Crystal	Symmetry	System	Method	E_vac − E_VBM [eV]
monoclinic Ga₄N₂PAs (010)	Cm	3.5 Å film	PBEsol	5.40
cubic TlCl (thallium chloride)	Fm-3m	(110)-oriented surface, 11.2 Å film	PBEsol	5.21
monoclinic Ca₂CdI₆	C2/m	2D sheet, 2 layers	r2SCAN+D3(BJ)	6.90
orthorhombic HfSiC₂ (010)	Pmc2₁	12.4 Å film	PBEsol	3.80
monoclinic Rb₂HOCl (010)	P2₁/m	4.4 Å film	HSE12s	5.91
GeP (germanium phosphide)	-	2D sheet	LDA	5.92
CsTaSBr4	C2	(100) surface, 11.3 Å film	PBEsol	6.58
monoclinic Sr₂HfPbO₆ (010)	P2₁/c	8.8 Å film	PBEsol	6.13
GaBNP	-	2D sheet	PBEsol	5.43
tetragonal Sr₂HfSnO₆ (100)	I4/m	11.4 Å film	LDA	6.14
AsO2	Pnma	sheet, 1 layer	LDA	8.48
orthorhombic CsNa₂H₃ (010)	Immm	9.5 Å film	HSEsol	4.55
monoclinic BeP₂ (beryllium diphosphide)	P2₁/c	(001)-oriented surface, 6.9 Å film	PBEsol+D3(BJ)	5.10
orthorhombic Y₂SSe₂ (010)	Immm	5.6 Å film	LDA	5.90
orthorhombic CdZnS₂ (110)	Pmc2₁	3.4 Å film	HSE06	6.49
trigonal BaBi₂O₆ (11-20)	P-31m	8.4 Å film	PBEsol	6.96